Computed values

## IGZO (ZnInGaO4) (R3m), H in an interstitial position, ordered model, q = +1
r2SCAN + T-matrix results
remark: not checked against measurements; the defect's scattering is probably a little low; a charged defect's resonance can depend on the cell's size; the real, disordered material conducts heat much less well; rough, as an atom is too loosely held to be harmonic
lowest phonon resonance frequency (sharp or broad resonance) in the scattering phase shifts: 2.4 THz

## wurtzite AlN (P63mc), Gd on Al's site, neutral
r2SCAN + T-matrix results
remark: not checked against measurements
lowest phonon resonance frequency (sharp or broad resonance) in the scattering phase shifts: 3.0 THz

## 3C-carborundum, Sc replacing C, charge state +1, Sc relaxed off-center, resembling an interstitial–vacancy pair
PBEsol (partly with r2SCAN force constants) + T-matrix results
remark: not checked against measurements; the defect's scattering is probably a little low; a charged defect's resonance can depend on the cell's size; from a small supercell, whose images affect the defect strongly
lowest phonon resonance frequency (sharp or broad resonance) in the scattering phase shifts: 5.8 THz

## bixbyite diindium trioxide, Cr replacing In, C2 In site, q = 0, 3 unpaired spins
PBEsol (partly with r2SCAN force constants) + T-matrix results
remark: not checked against measurements; leaves out scattering by the defect's spin or reorientation; sensitive to a small gap between the defect's levels
lowest phonon resonance frequency (sharp or broad resonance) in the scattering phase shifts: 4.6 THz

## α-aluminum(III) oxide (R-3c), Ba replacing Al, q = -1, Ba displaced from the lattice site after relaxation
HSE06 (partly with r2SCAN force constants) + T-matrix results
remark: not checked against measurements; the defect's scattering is probably a little low; a charged defect's resonance can depend on the cell's size
lowest phonon resonance frequency (sharp or broad resonance) in the scattering phase shifts: 3.8 THz

## cubic diamond (carbon), Na at a substitutional site, charge-neutral, N↑ − N↓ = 3
PBEsol (partly with r2SCAN force constants) + T-matrix results
remark: not checked against measurements; leaves out scattering by the defect's spin or reorientation; from a small supercell, whose images affect the defect strongly; rough, as a distortion around the defect is nearly unstable
lowest phonon resonance frequency (sharp or broad resonance) in the scattering phase shifts: 3.4 THz

## beta-gallium sesquioxide (C2/m), Fe replacing Ga, Ga octahedral site, q=+2, 3 unpaired spins
HSE06 (partly with r2SCAN force constants) + T-matrix results
remark: not checked against measurements; the defect's scattering is probably a little low; a charged defect's resonance can depend on the cell's size; leaves out scattering by the defect's spin or reorientation; the change in the bonds probably reaches beyond the atoms calculated
lowest phonon resonance frequency (sharp or broad resonance) in the scattering phase shifts: 5.7 THz

## diamond cubic Si (Fd-3m), Br on Si's site, charge +1
PBEsol (partly with r2SCAN force constants) + T-matrix results
remark: not checked against measurements; rough, as its electronic state depends on the k-points
lowest phonon resonance frequency (sharp or broad resonance) in the scattering phase shifts: 2.0 THz